When chlorine-doped 2H-WSe2 (P63/mmc) at a doping concentration of 2.0×10²¹ cm⁻³ (6.25% of Se sites) (layered bulk, neutral dopants in a periodic supercell, undoped r2SCAN+rVV10 lattice parameters, without SOC) is calculated with r2SCAN on r2SCAN+rVV10 geometries (remark: not checked against measurements), the Fermi energy measured from the bottom of the conduction band for rigid filling of the undoped host bands with as many electrons is 0.292 eV and the DOS at the Fermi level in the rigid-band approximation (undoped host, same electron density) is 1.6e+22 per eV per cm³.
When Se-doped AlAs (F-43m, 3.4×10²⁰ cm⁻³, 1.56% of As sites substituted) (periodically repeated neutral dopants, lattice constants fixed at the undoped r2SCAN values, no SOC) is calculated with TASK on r2SCAN geometries (remark: not checked against measurements), the electron Fermi energy referenced to the conduction band edge is 0.225 eV.
We ran LAK on r2SCAN geometries on MgZnO2, Pmc2₁ phase, with 6.25% of Zn replaced by Si (1.3 × 10^21 cm^-3) (non-SOC calculation, ordered alloy host at its undoped r2SCAN lattice constants, periodic neutral impurity array) (remark: not checked against measurements) and found that its Fermi energy above the conduction band edge for jellium doping of the pure host to the same electron density is 1.560 eV.
When cubic SiC (3C, F-43m) with 6.25% of the carbon atoms replaced by selenium (3.0×10²¹ cm⁻³) (periodically repeated neutral dopants, lattice constants fixed at the undoped r2SCAN values, no SOC) is calculated with r2SCAN meta-GGA (remark: not checked against measurements; the Fermi level is uncertain), the electron Fermi energy referenced to the conduction band edge is 1.142 eV.
We ran HSE06 on r2SCAN geometries on Te-substituted AlSb (F-43m, Sb-site dopant fraction 6.25%, dopant concentration 1.1×10²¹ cm⁻³) (ordered doping with neutral centers, lattice parameters constrained to undoped r2SCAN+rVV10 values, excluding spin-orbit coupling) (remark: not checked against measurements) and found that its Fermi energy measured from the bottom of the conduction band for rigid filling of the undoped host bands with as many electrons is 0.273 eV and its DOS at the Fermi level in the rigid-band approximation (undoped host, same electron density) is 7.5e+21 per eV per cm³.
When Te-doped BAs (F-43m, 5.7×10²⁰ cm⁻³, 1.56% of As sites substituted) (periodically repeated neutral dopants, lattice constants fixed at the undoped r2SCAN values, no SOC) is calculated with HSE06 on r2SCAN geometries (remark: not checked against measurements), the electron Fermi energy referenced to the conduction band edge is 0.200 eV.
When ZnTe (F-43m) with I on 6.25% of the Te sites (1.1×10²¹ cm⁻³) (periodic array of neutral dopants, at the undoped r2SCAN+rVV10 lattice, no spin-orbit coupling) is calculated with TASK on r2SCAN geometries (remark: not checked against measurements; the sampled k-points may miss some valleys), the electron Fermi energy referenced to the conduction band edge is 0.602 eV.
When Ta-substituted InGaZnO4 (R3m, 11.1% of the Zn sublattice, 1.4×10²¹ cm⁻³) (Ga and Zn on separate crystal planes, periodically arranged neutral dopants, cell fixed to the undoped r2SCAN one, site point group m, spin-orbit interaction omitted) is calculated with HSE06 on r2SCAN geometries (remark: not checked against measurements; another form is close in energy, and other methods may prefer it), the electron Fermi energy referenced to the conduction band edge is 1.943 eV.